Calculated properties

Crystal  Case  Method  Result
activated complex in the gas-phase protolytic reaction between Ga(C₂H₅)₃ and CH₃CH₂OH that yields Ga(CH₃CH₂O)(C₂H₅)₂ and C₂H₆  reaction path with 2S+1 = 1  ωB97X-D3(BJ)  breaking Ga–C bond length 2.21 angstrom; MBO(Ga–C) for the breaking bond 0.57; breaking H–O bond length 1.21 angstrom; MBO(H–O) for the breaking bond 0.46; d(Ga–O) of the forming bond 2.01 angstrom; Mayer bond order of the incipient Ga···O bond 0.49
pre-reactive complex for gas-phase ligand exchange between GaH₂(CH₃) and BH₃ to form GaH₃ and BH₂CH₃  singlet state  ωB97X-D3(BJ)  Ga-C bond length (bond that breaks during the reaction) 1.95 angstrom; Ga-C Mayer bond order (bond broken by the reaction) 1.09; B-H bond length (bond that breaks during the reaction) 1.29 angstrom; B-H Mayer bond order (bond broken by the reaction) 0.53; Ga-H bond distance (bond that forms during the reaction) 1.79 angstrom; Ga–H Mayer BO (bond made in the reaction) 0.42
the transition state of the gas-phase protolysis GaH2(C2H5) + H2 → GaH3 + C2H6  singlet path  ωB97X-D3(BJ)  breaking Ga–C bond length 2.19 angstrom; MBO(Ga–C) for the breaking bond 0.60; hydrogen–hydrogen separation in the breaking bond 1.07 angstrom; MBO of the breaking H–H bond 0.39; d(Ga–H) of the forming bond 1.77 angstrom; Mayer bond order of the incipient Ga···H bond 0.48